PBEsol run on PtNi2 (Immm), neutral Va_{Pt}, 27-atom cell finished: average outward displacement of the defect's nearest neighbors = -0.062 angstrom, max. displacement of host atoms = 0.080 angstrom
PBEsol run on Li2AuAlAs2 (R3m), neutral Au_{Al}, 24-atom cell finished: average outward displacement of the defect's nearest neighbors = 0.067 angstrom, max. displacement of host atoms = 0.240 angstrom